DFT results

Crystal & Space group & Theory & Result & experiment \\
\hline
Y2MgInC & P4/mmm & r²SCAN & unscreened plasma energy of the conduction electrons 3.89 eV; minimum principal-axis bare plasma energy ħω_p,min 3.50 eV; first (lowest) plasmon energy 11.17 eV; total solar absorptance of an opaque surface 52 %; T_lum (film thickness 10 nm) 35 %; width of the hyperbolic region 0.00 eV & - \\
tetragonal SrSn₃ & P4mm, #99 & r²SCAN & unscreened plasma energy of the conduction electrons 3.36 eV; minimum principal-axis bare plasma energy ħω_p,min 2.21 eV; first (lowest) plasmon energy 12.41 eV; −Re(ε)/Im(ε) at a wavelength of 633 nm 0.28; total solar absorptance of an opaque surface 32 %; T_lum (film thickness 10 nm) 18 % & - \\
MgZrNiZn & F-43m & r²SCAN & unscreened plasma energy of the conduction electrons 3.31 eV; first (lowest) plasmon energy 13.61 eV; total solar absorptance of an opaque surface 44 %; T_lum (film thickness 10 nm) 28 %; avg. Im ε_inter for λ from 800 to 2500 nm 41 & - \\
TiN & P63/mmc & r²SCAN & unscreened plasma energy of the conduction electrons 5.61 eV; minimum principal-axis bare plasma energy ħω_p,min 5.24 eV; first (lowest) plasmon energy 2.71 eV; interband transition threshold 0.82 eV; spectral width of the transmission window above the plasmon 0.00 eV; −Re(ε)/Im(ε) at a wavelength of 633 nm 0.48 & TiN (Fm-3m): plasma energy 7 eV \\
LaPt2Al2 & I4/mmm & r²SCAN & unscreened plasma energy of the conduction electrons 5.73 eV; minimum principal-axis bare plasma energy ħω_p,min 4.04 eV; first (lowest) plasmon energy 14.08 eV; −Re(ε)/Im(ε) at a wavelength of 633 nm 1.1; total solar absorptance of an opaque surface 34 %; T_lum (film thickness 10 nm) 43 % & - \\
cubic HfAu₃Al & Pm3̄m, #221 & r²SCAN & unscreened plasma energy of the conduction electrons 4.60 eV; first (lowest) plasmon energy 12.49 eV; −Re(ε)/Im(ε) at a wavelength of 633 nm 0.76; total solar absorptance of an opaque surface 35 %; T_lum (film thickness 10 nm) 40 %; avg. Im ε_inter for λ from 800 to 2500 nm 44 & - \\
BaSnBi & Immm & r2SCAN+rVV10 & unscreened plasma energy of the conduction electrons 3.33 eV; minimum principal-axis bare plasma energy ħω_p,min 3.07 eV; first (lowest) plasmon energy 10.50 eV; total solar absorptance of an opaque surface 51 %; T_lum (film thickness 10 nm) 31 %; width of the hyperbolic region 0.00 eV & - \\
CaMg4Ag & Pmma & r²SCAN & unscreened plasma energy of the conduction electrons 5.08 eV; minimum principal-axis bare plasma energy ħω_p,min 4.00 eV; first (lowest) plasmon energy 9.76 eV; −Re(ε)/Im(ε) at a wavelength of 633 nm 1.2; total solar absorptance of an opaque surface 21 %; T_lum (film thickness 10 nm) 27 % & - \\
monoclinic Ba₃In₂Ga₂ & C2/m, #12 & r²SCAN & unscreened plasma energy of the conduction electrons 2.41 eV; minimum principal-axis bare plasma energy ħω_p,min 1.19 eV; first (lowest) plasmon energy 9.65 eV; total solar absorptance of an opaque surface 51 %; T_lum (film thickness 10 nm) 33 %; width of the hyperbolic region 0.00 eV & - \\
tetragonal Ta₄Ir & I4/m, #87 & r²SCAN & unscreened plasma energy of the conduction electrons 4.96 eV; minimum principal-axis bare plasma energy ħω_p,min 4.85 eV; first (lowest) plasmon energy 22.84 eV; −Re(ε)/Im(ε) at a wavelength of 633 nm 0.18; total solar absorptance of an opaque surface 34 %; T_lum (film thickness 10 nm) 17 % & - \\
Ni2CuSi4 & R-3m & r²SCAN & unscreened plasma energy of the conduction electrons 6.22 eV; minimum principal-axis bare plasma energy ħω_p,min 3.66 eV; first (lowest) plasmon energy 19.55 eV; total solar absorptance of an opaque surface 42 %; T_lum (film thickness 10 nm) 24 %; width of the hyperbolic region 0.00 eV & - \\
tetragonal Mg₂AgZn & P4/mmm, #123 & r²SCAN & unscreened plasma energy of the conduction electrons 8.11 eV; first (lowest) plasmon energy 10.28 eV; −Re(ε)/Im(ε) at a wavelength of 633 nm 1.9; total solar absorptance of an opaque surface 16 %; T_lum (film thickness 10 nm) 22 %; width of the hyperbolic region 0.00 eV & - \\
Zr5Rh3 & P63/mcm & r²SCAN & unscreened plasma energy of the conduction electrons 2.84 eV; minimum principal-axis bare plasma energy ħω_p,min 2.17 eV; first (lowest) plasmon energy 11.93 eV; −Re(ε)/Im(ε) at a wavelength of 633 nm 0.16; total solar absorptance of an opaque surface 39 %; T_lum (film thickness 10 nm) 21 % & - \\
orthorhombic Zr₃N & Cmme, #67 & r²SCAN & unscreened plasma energy of the conduction electrons 2.35 eV; minimum principal-axis bare plasma energy ħω_p,min 2.18 eV; first (lowest) plasmon energy 16.75 eV; −Re(ε)/Im(ε) at a wavelength of 633 nm 0.17; total solar absorptance of an opaque surface 41 %; T_lum (film thickness 10 nm) 23 % & - \\
tetragonal CaNi₂Si₂ & P4/nmm, #129 & r²SCAN & unscreened plasma energy of the conduction electrons 5.11 eV; minimum principal-axis bare plasma energy ħω_p,min 3.66 eV; first (lowest) plasmon energy 16.58 eV; −Re(ε)/Im(ε) at a wavelength of 633 nm 0.56; total solar absorptance of an opaque surface 35 %; T_lum (film thickness 10 nm) 39 % & - \\
orthorhombic YNi₅Sb₃ & Cmcm, #63 & r²SCAN & unscreened plasma energy of the conduction electrons 3.30 eV; minimum principal-axis bare plasma energy ħω_p,min 2.24 eV; first (lowest) plasmon energy 16.75 eV; −Re(ε)/Im(ε) at a wavelength of 633 nm 0.04; total solar absorptance of an opaque surface 44 %; T_lum (film thickness 10 nm) 32 % & - \\
orthorhombic Ba₂Ag₅In₄ & Fmmm, #69 & r²SCAN & unscreened plasma energy of the conduction electrons 3.44 eV; minimum principal-axis bare plasma energy ħω_p,min 3.31 eV; first (lowest) plasmon energy 8.86 eV; −Re(ε)/Im(ε) at a wavelength of 633 nm 0.44; total solar absorptance of an opaque surface 38 %; T_lum (film thickness 10 nm) 27 % & - \\
Pt2GaBi & P21/m & r²SCAN & unscreened plasma energy of the conduction electrons 5.45 eV; minimum principal-axis bare plasma energy ħω_p,min 4.42 eV; first (lowest) plasmon energy 13.14 eV; −Re(ε)/Im(ε) at a wavelength of 633 nm 0.55; total solar absorptance of an opaque surface 34 %; T_lum (film thickness 10 nm) 25 % & - \\
tetragonal Ca₂Pt₄GaSi₃ & P4̄m2, #115 & r²SCAN & unscreened plasma energy of the conduction electrons 4.62 eV; minimum principal-axis bare plasma energy ħω_p,min 2.59 eV; first (lowest) plasmon energy 17.01 eV; −Re(ε)/Im(ε) at a wavelength of 633 nm 0.78; total solar absorptance of an opaque surface 34 %; T_lum (film thickness 10 nm) 35 % & - \\
monoclinic Mg₂ScNb₃N₆ & C2/m, #12 & r²SCAN & unscreened plasma energy of the conduction electrons 4.49 eV; minimum principal-axis bare plasma energy ħω_p,min 3.04 eV; first (lowest) plasmon energy 2.14 eV; spectral width of the transmission window above the plasmon 0.00 eV; −Re(ε)/Im(ε) at a wavelength of 633 nm 0.33; total solar absorptance of an opaque surface 51 % & - \\
Ca3IrGa3 & C2/m & r²SCAN & unscreened plasma energy of the conduction electrons 2.88 eV; minimum principal-axis bare plasma energy ħω_p,min 1.84 eV; first (lowest) plasmon energy 12.72 eV; −Re(ε)/Im(ε) at a wavelength of 633 nm 0.13; total solar absorptance of an opaque surface 45 %; T_lum (film thickness 10 nm) 31 % & - \\
orthorhombic Co₃Ni & Cmmm, #65 & r²SCAN & unscreened plasma energy of the conduction electrons 7.17 eV; minimum principal-axis bare plasma energy ħω_p,min 6.93 eV; first (lowest) plasmon energy 11.94 eV; −Re(ε)/Im(ε) at a wavelength of 633 nm 0.52; total solar absorptance of an opaque surface 28 %; T_lum (film thickness 10 nm) 22 % & - \\
Pd4Si & P4/nbm & r²SCAN & unscreened plasma energy of the conduction electrons 5.08 eV; minimum principal-axis bare plasma energy ħω_p,min 4.99 eV; −Re(ε)/Im(ε) at a wavelength of 633 nm 0.52; total solar absorptance of an opaque surface 36 %; T_lum (film thickness 10 nm) 31 %; avg. Im ε_inter for λ from 800 to 2500 nm 38 & - \\
tetragonal ZrTi₃Cu₂ & P4mm, #99 & r²SCAN & unscreened plasma energy of the conduction electrons 3.04 eV; minimum principal-axis bare plasma energy ħω_p,min 2.29 eV; first (lowest) plasmon energy 15.62 eV; −Re(ε)/Im(ε) at a wavelength of 633 nm 0.01; total solar absorptance of an opaque surface 39 %; T_lum (film thickness 10 nm) 16 % & - \\
Y2Ni12Si7 & P-6 & r²SCAN & unscreened plasma energy of the conduction electrons 2.25 eV; minimum principal-axis bare plasma energy ħω_p,min 1.69 eV; first (lowest) plasmon energy 18.35 eV; −Re(ε)/Im(ε) at a wavelength of 633 nm 0.17; total solar absorptance of an opaque surface 42 %; T_lum (film thickness 10 nm) 31 % & - \\
NaLi4Cu3F12 & Im-3 & r²SCAN & unscreened plasma energy of the conduction electrons 0.15 eV; interband transition threshold 2.64 eV; total solar absorptance of an opaque surface 92 %; T_lum (film thickness 10 nm) 94 %; avg. Im ε_inter for λ from 800 to 2500 nm 0.15 & - \\
tetragonal Ca₂Zn₄GaGe₃ & P4̄m2, #115 & r²SCAN & unscreened plasma energy of the conduction electrons 4.67 eV; minimum principal-axis bare plasma energy ħω_p,min 1.53 eV; first (lowest) plasmon energy 13.96 eV; total solar absorptance of an opaque surface 44 %; T_lum (film thickness 10 nm) 22 %; width of the hyperbolic region 0.89 eV & - \\
orthorhombic Zr₃TaRu₄ & Pmmm, #47 & r²SCAN & unscreened plasma energy of the conduction electrons 4.56 eV; minimum principal-axis bare plasma energy ħω_p,min 4.00 eV; first (lowest) plasmon energy 12.52 eV; total solar absorptance of an opaque surface 44 %; T_lum (film thickness 10 nm) 20 %; width of the hyperbolic region 0.00 eV & - \\
tetragonal Pa₂CoC₂ & I4/mmm, #139 & r²SCAN & unscreened plasma energy of the conduction electrons 2.75 eV; minimum principal-axis bare plasma energy ħω_p,min 1.36 eV; first (lowest) plasmon energy 16.95 eV; total solar absorptance of an opaque surface 50 %; T_lum (film thickness 10 nm) 21 %; width of the hyperbolic region 0.00 eV & - \\
tetragonal ZrRhPd₂ & P4/mmm, #123 & r²SCAN & unscreened plasma energy of the conduction electrons 4.42 eV; minimum principal-axis bare plasma energy ħω_p,min 4.16 eV; first (lowest) plasmon energy 9.33 eV; total solar absorptance of an opaque surface 44 %; T_lum (film thickness 10 nm) 10 %; width of the hyperbolic region 0.00 eV & - \\
tetragonal NbMo₂ & I4/mmm, #139 & r²SCAN & unscreened plasma energy of the conduction electrons 7.29 eV; minimum principal-axis bare plasma energy ħω_p,min 6.80 eV; first (lowest) plasmon energy 11.09 eV; −Re(ε)/Im(ε) at a wavelength of 633 nm 0.03; total solar absorptance of an opaque surface 34 %; T_lum (film thickness 10 nm) 15 % & - \\
monoclinic NiRuP₄ & P2/m, #10 & r²SCAN & unscreened plasma energy of the conduction electrons 2.94 eV; minimum principal-axis bare plasma energy ħω_p,min 2.41 eV; first (lowest) plasmon energy 22.12 eV; total solar absorptance of an opaque surface 54 %; T_lum (film thickness 10 nm) 22 %; width of the hyperbolic region 0.00 eV & - \\